Simulation summary

formula; symmetry; system; experiment; theory; remark; result
ZB gallium arsenide; -; -; density = 5.3 g/cm³ (298 K), a = 5.653 Å (zincblende, 300 K); r²SCAN; -; "density 5.278 g/cm³; average nearest-neighbor distance ⟨dNN⟩ 2.454 Å; a 5.667 Å; mean As-site bond distance (CN = 4) 2.454 Å"
iron monoaluminide (FeAl); No. 221; +1.2% (001) biaxial strain; -; CHGNet 0.3.0 (machine-learned potential); without LO-TO splitting; ω_max(Γ) 250 1/cm
YLuSi2O7; No. 5; +0.8% (001) biaxial strain; -; vdW-DF2; doubtful; hole effective mass (harmonic mean over directions) 2.598 m0
cubic spinel germanium nitride; -; +1% (111) biaxial strain; -; HSE06@PBE; -; theoretical minimum direct energy gap 3.294 eV
In2Ga2AlSb5 (indium gallium aluminum antimonide); No. 160; +1.5% (0001) biaxial strain; -; PBE; -; theoretical bandgap energy 0.00 eV
Sn2GeSi; Pmm2; +1.5% biaxial strain in the (100) plane, other dimensions held; -; r²SCAN; -; "electronic density of states near the Fermi level (within about 0.2 eV) 0.043 states/eV per atom; total energy per atom referenced to zero strain 5.212 meV atom⁻¹; half-trace of the in-plane stress tensor (compression negative) 2.034 GPa"
WMoS3Te; No. 11; -; -; r²SCAN+rVV10; doubtful; electron effective mass m* 0.57 m0
Cs2NaYCl6; Fm-3m; on the lattice of Cs2NaLaCl6; -; PBE; -; theoretical minimum direct energy gap 5.114 eV
TaSi5C6; Pm; -; -; PBE; -; "density 4.878 g/cm³; average nearest-neighbor distance ⟨dNN⟩ 1.912 Å; a 5.477 Å; lattice parameter b 3.136 Å; c-axis lattice parameter 7.797 Å; cell angle beta (conventional cell) 90.02 degrees"
RuCo intermetallic; No. 166; -; -; PBE; -; "a 2.623 Å; c-axis lattice parameter 12.59 Å; density 10.62 g/cm³; average nearest-neighbor distance ⟨dNN⟩ 2.588 Å"
MgSc; Pm-3m; on the lattice of MgEr; -; PBEsol+U; -; theoretical bandgap energy 0.00 eV
cupric oxide (CuO); No. 131; +2.4% (001) biaxial strain, out-of-plane dimension fixed; -; PBE; -; theoretical bandgap energy 0.00 eV
MoSn3S8 (molybdenum tin sulfide); No. 166; +2.4% (0001) biaxial strain; -; PBE; -; "electronic density of states near the Fermi level (within about 0.4 eV) 0.488 states/eV per atom; total energy per atom referenced to zero strain 5.379 meV atom⁻¹; half-trace of the in-plane stress tensor (compression negative) 1.506 GPa"
L10 NiFe; P4/mmm; started as Cmmm; Fe0.5Ni0.5 (alloy, Fm-3m): ordered moment = 2.54 μB (single crystal, for Fe, 300 K, disordered, neutron scattering); PBE; -; "electronic density of states near the Fermi level (within about 0.2 eV) 0.620 states/eV per atom; mean magnitude of the group velocity on the Fermi surface 4.704 10⁵ m/s; near-EF spin polarization -28.61 %; maximum local spin moment 2.561 μB"
manganese(II) oxide (MnO); No. 119; -; MnO (Fm-3m): ordered moment = 5 μB (for Mn, neutron diffraction); PBE; -; maximum local spin moment 4.037 μB
Pt3Se2Te4; Cm; -; -; LDA; doubtful: it includes the strain energy of another functional's geometry; E_form -0.40 eV atom⁻¹
CdZnO2 (cadmium zinc oxide); No. 156; -; -; PBEsol; -; lowest optical phonon frequency at Γ (imaginary shown as negative) 63.32 1/cm
ScBiFe2O6 (scandium bismuth iron oxide); No. 123; -; -; PBEsol; -; E_form -1.56 eV atom⁻¹
SnSiO4; No. 14; uniaxial strain ∥ [100]: +1%; -; PBEsol; -; "hole effective mass (harmonic mean over directions) 1.410 m0; total energy per atom referenced to zero strain 0.651 meV atom⁻¹; applied uniaxial stress (σ > 0 for tension) 2.399 GPa"
Ba2ZnTeO6; No. 225; -; -; PBE; -; theoretical minimum direct energy gap 0.821 eV
ScAl3C3 (scandium aluminum carbide); No. 187; -; -; PBEsol; -; lowest optical phonon frequency at Γ (imaginary shown as negative) 108.4 1/cm
Ti3Mn intermetallic; No. 221; -; -; PBEsol; -; "density 5.424 g/cm³; average nearest-neighbor distance ⟨dNN⟩ 2.780 Å; a 3.932 Å; mean Ti-site bond distance (CN = 12) 2.780 Å"
Ti6SeS5; P-6m2; +1.5% biaxial strain in the (0001) plane; -; PBE; -; electronic density of states near the Fermi level (within about 0.4 eV) 0.641 states/eV per atom
AlPN2; No. 156; in the unit cell of AlBN2; -; LDA; doubtful; electronic density of states near the Fermi level (within about 0.4 eV) 0.204 states/eV per atom
InGaS2 (indium gallium sulfide); -; two-dimensional (2D) nanosheet, in-plane εxx = εyy = -1%; -; r²SCAN; without LO-TO splitting; ω_max(Γ) 342 1/cm
Ga2AlAs3; Cm; -; -; PET-OMAD-S (machine-learned potential); -; bulk modulus B 65 GPa
Ge3SSe2; No. 139; -; -; r²SCAN+rVV10; doubtful: it includes the strain energy of another functional's geometry; E_form -0.18 eV atom⁻¹
Ga2B3P5; No. 44; uniaxial strain ∥ [001]: -2.4%; -; PBEsol; -; average volume per atom 14.4 Å³/atom
PbSnO2 (lead tin oxide); No. 99; uniaxial strain ∥ [001]: +2%; -; PBE+D3; -; lowest optical phonon frequency at Γ (imaginary shown as negative) 94.07 1/cm
GeSi2O6; No. 5; -1.5% (001) biaxial strain; -; rigid-ion Morse (force field); -; average volume per atom 13.4 Å³/atom
InGaAs2; Aem2; -; -; MACE-MPA-0 (machine-learned potential); -; E_form -0.28 eV atom⁻¹
GaAlN2 (gallium aluminum nitride); No. 31; -; -; MACE-MPA-0+D3(BJ) (machine-learned potential); -; average volume per atom 10.9 Å³/atom